Computed values

When Ca on Ti's site in rutile TiO2 (space group P42/mnm) is calculated with DD-RSH-CAM, the displacement of Ca from the lattice site in charge state 0 is 0.32 angstrom.